Calculated properties

α-cristobalite SiO2(101) with a single-silanol density of 4.9 nm⁻², band of the O-H stretch of weakly hydrogen-bonded OH bonded to Hf and Si (one mode per cell) at the reacting site after the step Ta-O-H* + HfCl4 → Ta-O-HfCl3* + HCl (earlier: TaCl5 binds at O-H and loses Cl as HCl, then H2O replaces the grafted group's Cl with OH, releasing HCl (four times)), cell covering 1.6 square nanometres by DFT (PBEsol) (remark: the product may have lower forms) -> average interatomic distance in the bonds that stretch 0.995 Å